Crystal, System, Functional, Remark, ⁶⁹Ga isotropic hyperfine coupling [MHz], ⁶⁹Ga anisotropic hyperfine parameter b (A∥ = a + 2b) [MHz]
GaN, "interstitial titanium atom (Tiᵢ), charge +1, spin 3/2, about C3v symmetry, nucleus: Ga with 4 N at 1.92 to 1.95 Å, 4.08 Å from the atom with the most spin, mean of 3 alike", DD-PBE0 on HSE06 geometries, the ground state is unsure; the isotropic part lacks core polarization, -7.26, -0.59